First-principles data

α-cristobalite SiO2(101) with a single-silanol density of 4.9 nm⁻², reaction In-O-H* + ZnEt2 → In-O-ZnEt* + C2H6 (next cycle's ligand exchange; following O-H* + InMe3 → O-InMe2* + CH4 and then O-InMe2* + H2O → O-InMe(OH)* + CH4 and then O-InMe(OH)* + H2O → O-In(OH)2* + CH4; the grafted In is bonded to one O and one OH of the surface), 1.63 nm² surface cell | transition-state theory on r²SCAN+rVV10 (remark: this method missed its lab check on barriers; the starting surface has a lower form) | log_10 k(300 °C) for barrier crossing by the adsorbed reactant (k in s⁻¹) 6.5 | log_10 k(400 °C) for barrier crossing by the adsorbed reactant (k in s⁻¹) 7.3